ordered Zn<sub>2</sub>PI<sub>0.5</sub>Br<sub>0.5</sub> [I-4, tetragonal]
functional: r²SCAN
remark: doubtful
directionally averaged hole effective mass (harmonic mean): 0.401 m₀

ordered Ba<sub>0.5</sub>Sr<sub>0.5</sub>CO<sub>3</sub> [Pm, monoclinic]
functional: vdW-DF3-opt2
directionally averaged hole effective mass (harmonic mean): 2.321 m₀
Hill shear modulus: 22.36 GPa
modulus of elasticity (Hill average): 59.14 GPa
highest zone-center phonon frequency of the computed cell: 1411 cm-1
ν<sub>H</sub>: 0.322
longitudinal acoustic velocity (polycrystalline average): 4.631 km/s

CsLuO<sub>2</sub> [R-3m, rhombohedral]
functional: SG4
directionally averaged hole effective mass (harmonic mean): 1.060 m₀

AgIn<sub>5</sub>S<sub>4</sub>Se<sub>4</sub> [P-42m, tetragonal]
functional: r²SCAN
directionally averaged hole effective mass (harmonic mean): 0.976 m₀

ordered CuIn<sub>0.5</sub>Ga<sub>0.5</sub>O<sub>2</sub> [P2/m, monoclinic]
functional: MS0
remark: doubtful
directionally averaged hole effective mass (harmonic mean): 1.127 m₀

ordered Ba<sub>0.5</sub>Ca<sub>0.5</sub>WO<sub>4</sub> [I-4, tetragonal]
functional: mBJ
remark: doubtful
directionally averaged hole effective mass (harmonic mean): 3.000 m₀

ordered BeZnSe<sub>0.5</sub>S<sub>1.5</sub> [C2, monoclinic]
functional: r²SCAN
directionally averaged hole effective mass (harmonic mean): 0.437 m₀

K<sub>2</sub>TeBr<sub>4</sub> [I4/mmm, tetragonal]
functional: r²SCAN
remark: doubtful
directionally averaged hole effective mass (harmonic mean): 4.482 m₀

Cs<sub>3</sub>La<sub>3</sub>Te<sub>2</sub>S<sub>4</sub> [P1, triclinic]
functional: TM
remark: doubtful
directionally averaged hole effective mass (harmonic mean): 1.409 m₀

ZnGa2SeSTe2 [P1]
functional: r²SCAN+D3(BJ)-ATM
directionally averaged hole effective mass (harmonic mean): 0.329 m₀

Ba<sub>2</sub>SnO<sub>4</sub> [Fddd, orthorhombic]
functional: r²SCAN+rVV10
remark: doubtful
directionally averaged hole effective mass (harmonic mean): 1.913 m₀

TiSnS<sub>2</sub>Te<sub>2</sub> [C2, monoclinic]
functional: GGA-PBEsol
remark: doubtful
directionally averaged hole effective mass (harmonic mean): 0.824 m₀

Y<sub>2</sub>ScAlO<sub>6</sub> [C2/m, monoclinic]
functional: OFR2
directionally averaged hole effective mass (harmonic mean): 1.066 m₀

SrZn<sub>2</sub>F<sub>6</sub> [P-31m, trigonal]
functional: GGA-PBEsol
remark: doubtful
directionally averaged hole effective mass (harmonic mean): 4.887 m₀

ordered CdS<sub>0.2</sub>Se<sub>0.6</sub>Te<sub>0.2</sub> [Imm2, orthorhombic]
functional: GGA-PBEsol
directionally averaged hole effective mass (harmonic mean): 0.146 m₀
Hill shear modulus: 15.30 GPa
modulus of elasticity (Hill average): 41.74 GPa
ν<sub>H</sub>: 0.364
longitudinal acoustic velocity (polycrystalline average): 3.581 km/s

ordered Hg<sub>0.2</sub>Zn<sub>0.8</sub>Se<sub>0.6</sub>Te<sub>0.4</sub> [Imm2, orthorhombic]
functional: r²SCAN
remark: doubtful
directionally averaged hole effective mass (harmonic mean): 0.221 m₀

ordered In<sub>0.5</sub>Ga<sub>0.5</sub>S<sub>0.75</sub>Se<sub>0.25</sub> [Cm, monoclinic]
functional: EV93
directionally averaged hole effective mass (harmonic mean): 0.452 m₀

Tl2NaInF6 [I4/m]
functional: r²SCAN
remark: doubtful
directionally averaged hole effective mass (harmonic mean): 2.223 m₀

ordered K<sub>0.5</sub>Na<sub>0.5</sub>SbO<sub>2</sub> [C2, monoclinic]
functional: TASK
remark: doubtful
directionally averaged hole effective mass (harmonic mean): 1.772 m₀

ordered Cd<sub>0.75</sub>Zn<sub>0.25</sub>Te [P3m1, trigonal]
functional: LDA
directionally averaged hole effective mass (harmonic mean): 0.165 m₀

CsLi2Sb [R-3m]
functional: PBEsol+D3(BJ)
directionally averaged hole effective mass (harmonic mean): 0.291 m₀
Hill shear modulus: 15.56 GPa
modulus of elasticity (Hill average): 36.68 GPa
second-order elastic constant C<sub>11</sub>: 59.70 GPa
second-order elastic constant C<sub>12</sub>: 7.17 GPa

MgSiAs<sub>2</sub> [Pna2<sub>1</sub>, orthorhombic]
functional: r²SCAN+D3(BJ)
directionally averaged hole effective mass (harmonic mean): 0.345 m₀

CsBaCO<sub>3</sub>F [P-6m2, hexagonal]
functional: GGA-PBEsol
remark: doubtful
directionally averaged hole effective mass (harmonic mean): 4.653 m₀

SiCO<sub>4</sub> [P1, triclinic]
functional: N12
remark: doubtful
directionally averaged hole effective mass (harmonic mean): 4.375 m₀